DFT results

- Ta2MoTe6 (space group C2/m, no. 12): HSE06 calculated band gap with SOC 0.00 eV
- NiRh2Ir (space group I4/mmm): r²SCAN free-carrier plasma energy without interband screening 4.79 eV, unscreened plasma energy (minimum over polarisation directions) 3.72 eV, localised surface plasmon Q factor (−ε1/ε2) for 633 nm light 0.81, opaque-surface solar absorptance α_sol 21 %, VLT (10 nm film) 9 %, hyperbolic bandwidth 0.00 eV
- Y4PtTeSe2 (space group P2/m, no. 10): r2SCAN+rVV10 formation energy -1.72 eV atom⁻¹
- Pd3AuO6 (space group Cmmm, no. 65): r²SCAN interband part of Im ε(ω) at a photon energy of 0.5 eV 9.4, interband part of Im ε(ω) at a photon energy of 0.75 eV 12, interband part of Im ε(ω) at a photon energy of 1 eV 14, interband part of Im ε(ω) at a photon energy of 1.25 eV 21, interband part of Im ε(ω) at a photon energy of 1.5 eV 13, interband part of Im ε(ω) at a photon energy of 2 eV 13
- C11H12CoN2O4 (space group P-1, no. 2): r2SCAN+rVV10 elastic stiffness C11 47.8 GPa, elastic stiffness C12 12.0 GPa, elastic stiffness C13 7.9 GPa, elastic stiffness C22 44.9 GPa, elastic stiffness C23 13.1 GPa, elastic stiffness C33 28.3 GPa
- PdPt2Cu (space group Imma): r²SCAN modulus of rigidity 77.1 GPa, elastic modulus 207 GPa, Poisson coefficient 0.35, calculated density 16.2 g/cm^3, bulk modulus (K) 225 GPa, universal anisotropy 0.55
- Zr5Co2Bi2 (space group Cmce, no. 64): r²SCAN absolute value of eQV_zz/h at the bismuth nucleus 219 MHz, highest nuclear quadrupole resonance frequency of bismuth 35.3 MHz
- Hg2V2O7 (space group Pnma, no. 62): r²SCAN average QTAIM charge of Hg 1.15 e, average QTAIM charge of V 2.30 e, average QTAIM charge of O -0.99 e
- Cr2CoNi (space group Pmmm, no. 47): r²SCAN absolute value of eQV_zz/h at the cobalt nucleus 14.8 MHz, highest nuclear quadrupole resonance frequency of cobalt 3.16 MHz, principal EFG component Vzz at the Ni site -0.37 ×10²¹ V/m², EFG asymmetry parameter η at the Ni site 0.66, absolute value of eQV_zz/h at the nickel nucleus 1.43 MHz, highest nuclear quadrupole resonance frequency of nickel 0.765 MHz
- ScGe2 (space group Cmcm, no. 63): r²SCAN interband part of Im ε(ω) at a photon energy of 0.5 eV 67, interband part of Im ε(ω) at a photon energy of 0.75 eV 45, interband part of Im ε(ω) at a photon energy of 1 eV 33, interband part of Im ε(ω) at a photon energy of 1.25 eV 25, interband part of Im ε(ω) at a photon energy of 1.5 eV 27, interband part of Im ε(ω) at a photon energy of 2 eV 17
- Sc4RuIr2 (space group R-3m), 193Ir Mössbauer spectrum: r²SCAN Ir Mössbauer isomer shift with respect to iridium metal 2.36 mm/s
- C34H20F4O2 (space group P-1, no. 2): r2SCAN+rVV10 shifted to the HSE06 gap n (λ = 589 nm, E at 9° to a) 1.78, index of refraction at 45° to the b-axis for a wavelength of 589 nm 2.30, n(589 nm) at 21° from c 2.30
- Ba7Cu3H17 (space group P31c, no. 159): r²SCAN m*_DOS (electrons) 1.9 m_0, effective density of states at the conduction band edge at 300 K 6.8e+19 cm^-3, energy offset of the second conduction band from the first 0.28 eV, mh* 1.7 m_0, density of states effective mass of holes 3.7 m_0, effective DOS Nv (T = 300 K) 1.8e+20 cm^-3
- Ca4Rh7Bi6 (space group Im-3m, no. 229): r²SCAN (remark: metallic, and in good metals electrons carry most of the heat) B/G 1.84, longitudinal acoustic velocity 4.11 km/s, vt 2.31 km/s, average sound velocity 2.57 km/s, Debye temperature 277 K, glass limit of κ_lat 0.64 W/mK
- Sr2CuZn2 (space group C2/m, no. 12): r²SCAN principal EFG component Vzz at the Cu site 3.69 ×10²¹ V/m², EFG asymmetry parameter η at the Cu site 0.03, absolute value of eQV_zz/h at the copper nucleus 19.6 MHz, highest nuclear quadrupole resonance frequency of copper 9.82 MHz
- Sr2IrSn6 (space group Amm2, no. 38): r²SCAN formation energy -0.41 eV atom⁻¹